Simulation summary

With r2SCAN, we obtain for N3 P1 Ti1 [Cc, No. 9] (nonmagnetic calculation) an E_form of -0.96 eV per atom.
With r2SCAN+rVV10, we obtain for Br1 Cl6 [P622, No. 177] an E_form of -0.11 eV per atom.
With r2SCAN+rVV10, we obtain for H1 Ir1 P1 Sr1 [P3m1, No. 156] an E_form of -0.78 eV per atom.
With r2SCAN+rVV10, we obtain for N1 Na1 Se1 Zr1 [Pmmn, No. 59] an E_form of -1.70 eV per atom.
Calculations on Ba1 Ga1 Ge1 H1 [P3m1, No. 156] with r2SCAN yield an E_form of -0.62 eV per atom.
With r2SCAN, we obtain for Ag2O [Fm-3m] an E_form of 0.12 eV per atom. In experiments on Ag2O (Pn-3m), the formation enthalpy is -30.5 kJ/mol (298 K).
Calculations on Au5 Cd1 [Cmmm, No. 65] with r2SCAN yield an E_form of -0.11 eV per atom.
Calculations on LaBiCu2S4 [Pm] with r2SCAN yield an E_form of -0.97 eV per atom.
Calculations on CsNbS3 [P63mc] with r2SCAN+rVV10 yield an E_form of -1.31 eV per atom.
Calculations on I1 In1 Pb2 Se2 [P3m1, No. 156] with r2SCAN+rVV10 yield an E_form of -0.59 eV per atom.
With r2SCAN+rVV10, we obtain for Br2 Sr7 Tl6 [Fm-3m, No. 225] an E_form of -0.73 eV per atom.
With PBEsol, we obtain for B1 F5 K1 Rb1 [P3m1, No. 156] an E_form of -2.91 eV per atom.